1. SrCa5S6 (C2/m): GGA-PBEsol (remark: without LO-TO splitting) highest phonon wavenumber at q = 0 (without LO–TO splitting) 267 cm⁻¹
2. Ba10CaLa (I4/mmm), biaxial ε∥ = +2%, (100) plane: r²SCAN (remark: without LO-TO splitting) highest phonon wavenumber at q = 0 (without LO–TO splitting) 109 cm⁻¹
3. Zr2IrNi3 (R-3m): GGA-PBEsol (remark: without LO-TO splitting) highest phonon wavenumber at q = 0 (without LO–TO splitting) 333 cm⁻¹
4. Nb3Mo5 (Fmmm): GGA-PBEsol (remark: without LO-TO splitting) highest phonon wavenumber at q = 0 (without LO–TO splitting) 284 cm⁻¹
5. Sn2Si3C4Ge (R3m), P = 4.5 GPa: r²SCAN (remark: without LO-TO splitting) highest phonon wavenumber at q = 0 (without LO–TO splitting) 837 cm⁻¹
6. Cu2SnSb (R3m): GGA-PBEsol (remark: without LO-TO splitting) highest phonon wavenumber at q = 0 (without LO–TO splitting) 176 cm⁻¹
7. ordered InP0.75As0.25 (P3m1): GGA-PBEsol (remark: without LO-TO splitting) highest phonon wavenumber at q = 0 (without LO–TO splitting) 326 cm⁻¹
8. RaSrPd2O6 (P3m1): r²SCAN (remark: without LO-TO splitting) highest phonon wavenumber at q = 0 (without LO–TO splitting) 617 cm⁻¹